According to r²SCAN, Ca3IrN3 [P63/m] has a L* value of 53, an a* (CIELAB colour) of -4, a CIELAB b* of 2 and a CIELAB chroma of 4.